DFT results

Crystal & Symmetry & System & Method & Bader charge of Hf (ground state) [e] & Change in the Bader charge of Hf (from the perfect crystal) [e] \\
\hline
monoclinic HfO$_2$ & P2$_1$/c, monoclinic & vacancy–La defect pair (Vac$_{\mathrm{O}}$–La$_{\mathrm{Hf}}$), charge +1, on the O site with 3 Hf at 2.04 to 2.14 Å, atom: Hf with 6 O at 2.02 to 2.15 Å, 2.3 Å from the defect & DFT-r2SCAN & 2.60 & -0.05 \\